Compound & Space group & System & Method & Remark & Result \\
\hline
Nd₃AgSiSe₇ & P6₃, no. 173 & 300 K & r²SCAN+rVV10 & - & frequency below which heat is carried in 100 nm grains (50%) 44 cm-1; frequency below which heat is carried in 100 nm grains (90%) 92 cm-1 \\
BaSr₃Ge₂ & Pmc2₁, no. 26 & - & r2SCAN meta-GGA & without LO-TO splitting & top optical phonon 149 cm-1 \\